{"compound": "Sn6PbSi3", "space_group": "No. 8", "system": "uniaxial strain ε = -3% along [100]", "method": "r²SCAN", "N(E) within ~0.2 eV of EF [states/eV per atom]": 0.025, "strain-induced change in total energy [meV atom⁻¹]": 8.133, "uniaxial tensile stress (negative in compression) [GPa]": -2.808}
{"compound": "Rb2DyCuCl6", "space_group": "No. 225", "method": "HSE06", "largest local spin magnetic moment μ_spin [μ_B]": 4.905}
{"compound": "FePdCo2", "space_group": "No. 123", "method": "LDA", "remark": "doubtful", "average vF [10⁵ m/s]": 3.059}
{"compound": "Li2BiNbO6", "space_group": "No. 148", "method": "PBE", "hole eff. mass (directional harmonic avg.) [mₑ]": 2.269}